wet-etch step in which HF in water breaks the Si-O bond of the SiO₂ cluster model Si(OSiH₃)₂(OH)-OH, 3 extra explicit H2O, [etchant] = 1 M, associative pathway
functional: ωB97M-V/SMD//B3LYP-D4
remark: this method missed its lab check
Gibbs free energy change from the separated reactants to the product complex at 25 °C: 4.9 kJ mol⁻¹

the aqueous cleavage of the Ti-N bond of Ti(OH)3-NHTi(OH)3 (a cluster model of the oxidised surface of a nitride of Ti) by Cl⁻, 3 further explicit waters, etchant at 1 mol/L, a path on which the metal first binds the new group
functional: ωB97M-V/SMD//B3LYP-D4
remark: this method missed its lab check; includes the metal's uptake of water; the metal may hold too few waters; forms with a further bridge, which can be much lower, were left out
Gibbs free energy change from the separated reactants to the product complex at 25 °C: -61.0 kJ mol⁻¹

hydrolytic Si–N scission by the acid H₃O⁺(aq) in a Si(OH)₂F-NHSiH₃ cluster representing silicon nitride, 3 extra explicit H2O, [etchant] = 1 M, associative pathway
functional: LC-ωPBE-D3(BJ)/SMD//B3LYP-D4
remark: this method missed its lab check
Gibbs free energy change from the separated reactants to the product complex at 25 °C: -27.3 kJ mol⁻¹

aqueous Sn(OH)₃-OSn(OH)₃ + HF₂⁻ reaction (Sn–O cleavage, SnO₂ cluster model), extra explicit waters: 3, etchant: 1 M, path: new group binds to the metal first
functional: ωB97M-V/C-PCM//B3LYP-D4
remark: this method missed its lab check; includes the metal's uptake of water; the metal may hold too few waters; forms with a further bridge, which can be much lower, were left out
Gibbs free energy change from the separated reactants to the product complex at 25 °C: -119.6 kJ mol⁻¹

aqueous cleavage of the Hf-O bond of Hf(OH)3-OTi(OH)3 (a cluster model of doped or mixed HfO2) by H2O2 (keeping its O-O bond), extra explicit waters: 3, etchant: 1 M, path: new group binds to the metal first
functional: ωB97M-V/C-PCM//B3LYP-D4
remark: this method missed its lab check; includes the metal's uptake of water; the metal may hold too few waters; forms with a further bridge, which can be much lower, were left out
Gibbs free energy change from the separated reactants to the product complex at 25 °C: -37.3 kJ mol⁻¹

aqueous cleavage of the Si-O bond of Si(OH)2-O in the ring Si(OH)2O(SiH2O)4 (a cluster model of SiO2) by HF2⁻, 3 extra explicit H2O, [etchant] = 1 M, associative pathway
functional: ωB97M-V/C-PCM//B3LYP-D4
remark: this method missed its lab check
Gibbs free energy change from the separated reactants to the product complex at 25 °C: 13.3 kJ mol⁻¹

Ge-N scission by HF₂⁻ at an oxidized Ge nitride surface (aqueous, cluster model Ge(OH)₃-NH₂), 3 extra explicit H2O, [etchant] = 1 M, associative pathway
functional: LC-ωPBE-D3(BJ)/SMD//B3LYP-D4
remark: this method missed its lab check
Gibbs free energy change from the separated reactants to the product complex at 25 °C: -13.0 kJ mol⁻¹

the aqueous cleavage of the Si-H bond of Si-H on the dimer of a nine-atom cage cut from Si(100) and capped with H (a cluster model of silicon) by F⁻, 3 further explicit waters, etchant at 1 mol/L, associative path
functional: r2SCAN-D4/SMD//B3LYP-D4
remark: this method missed its lab check
Gibbs free energy change from the separated reactants to the product complex at 25 °C: -11.0 kJ mol⁻¹